Calculated properties

DFT-PBEsol run on NiRhCu8 intermetallic (#10) (remark: without LO-TO splitting) finished: top zone-centre optical mode = 273 cm-1
PET-OMAD-S (machine-learned potential) run on tantalum niobium arsenide Ta3NbAs4 (#5) (remark: without LO-TO splitting) finished: top zone-centre optical mode = 289 cm-1
DFT-PBEsol run on Sc2ZrZn (P4mm) (remark: without LO-TO splitting) finished: top zone-centre optical mode = 213 cm-1
DFT-HSE06 run on strontium silver gold oxide Sr2AgAuO4 (#12), under biaxial strain of -0.5% in the (100) plane (remark: without LO-TO splitting) finished: top zone-centre optical mode = 568 cm-1
DFT-r2SCAN run on indium gallium aluminum phosphide In2Ga3Al2P7 (#160) (remark: without LO-TO splitting) finished: top zone-centre optical mode = 461 cm-1
DFT-r2SCAN run on KRbAg2O4 (Amm2), at 10 GPa (remark: without LO-TO splitting) finished: top zone-centre optical mode = 639 cm-1
DFT-r2SCAN run on potassium cadmium phosphide KCdP (#187) (remark: without LO-TO splitting) finished: top zone-centre optical mode = 277 cm-1
PET-MAD-S 1.6 (machine-learned potential) run on Ca3NBi (P63/mmc), on the lattice of Ca3NSb (remark: without LO-TO splitting) finished: top zone-centre optical mode = 626 cm-1
DFT-PBEsol run on Fe3Ga intermetallic (#71) (remark: without LO-TO splitting) finished: top zone-centre optical mode = 301 cm-1
DFT-PBEsol run on Sn7C (Pm) (remark: without LO-TO splitting) finished: top zone-centre optical mode = 523 cm-1
SevenNet-l3i5 (machine-learned potential) run on RbF2 (I4/mmm), +3% uniaxial strain along [100] (remark: without LO-TO splitting) finished: top zone-centre optical mode = 432 cm-1
PET-OMat-S (machine-learned potential) run on HfZr4TiN6 (P4mm) (remark: without LO-TO splitting) finished: top zone-centre optical mode = 606 cm-1